DFT results

[DFT (PBE)] ordered Mg0.25Zn0.75O [P3m1, no. 156], point defect V_Zn⁰ (site 1 of 3), simulation box of 32 atoms (remark: doubtful: the moment doesn't fit the electron count, so bands are partly filled on this k-mesh): net spin moment of the cell = 1.75 μB, largest spin moment on one atom = 0.359 μB
[PBE+D4+U] Zn2CdSe3 [P3m1, no. 156], point defect V_Cd⁰, simulation box of 24 atoms (remark: doubtful: the moment doesn't fit the electron count, so bands are partly filled on this k-mesh): net spin moment of the cell = 0.774 μB, largest spin moment on one atom = 0.108 μB
[hybrid DFT (HSE06)] Zn5MnSe6 [Pmm2, no. 25], point defect Bi_Se (site 4 of 4), 1-in-12 replacement: net spin moment of the cell = 9 μB, largest spin moment on one atom = 4.348 μB
[DFT (PBE)] Ti3VO8 [Pm], N substituting for O (site 3 of 8), 1 in 16: net spin moment of the cell = 1.001 μB, largest spin moment on one atom = 0.801 μB
[revPBE] Al6PAs5 [P3m1, no. 156], point defect Pb_Al (site 5 of 6), 1-in-18 replacement (remark: doubtful): net spin moment of the cell = 0.141 μB, largest spin moment on one atom = 0.030 μB
[rVV10] WMoSe2S2 [P3m1], Br substituting for S (site 2 of 4), 1 in 12 (remark: doubtful): net spin moment of the cell = 0.375 μB, largest spin moment on one atom = 0.069 μB
[DFT (PBE)] ordered W0.5Mo0.5O2 [P-6m2, no. 187], point defect Cl_O (next to 3 W), dopant: Cl, 6.25% (remark: doubtful: the moment doesn't fit the electron count, so bands are partly filled on this k-mesh): net spin moment of the cell = 0.748 μB, largest spin moment on one atom = 0.199 μB
[DFT (PBEsol)] In3As2Sb [P3m1, no. 156], point defect V_As⁰ (site 1 of 4), simulation box of 36 atoms (remark: doubtful): net spin moment of the cell = 0.337 μB, largest spin moment on one atom = 0.030 μB
[DFT (r2SCAN)] AuNaF4 [I4/mcm, no. 140], point defect Na_i⁰, simulation box of 24 atoms (remark: doubtful: the moment doesn't fit the electron count, so bands are partly filled on this k-mesh): net spin moment of the cell = 0.665 μB, largest spin moment on one atom = 0.162 μB
[optB88-vdW] ZnLi2Cl4 [I41/amd, no. 141], point defect Se_Cl, 1-in-16 replacement (remark: doubtful): net spin moment of the cell = 1 μB, largest spin moment on one atom = 0.760 μB
[DFT (r2SCAN)] NaMgBO3 [C2/c], Pb substituting for Na, 1 in 6: net spin moment of the cell = 1 μB, largest spin moment on one atom = 0.156 μB
[DFT (PBEsol)] Al3ScO6 [R3, no. 146], point defect Ca_Sc, 1-in-4 replacement: net spin moment of the cell = 0.998 μB, largest spin moment on one atom = 0.115 μB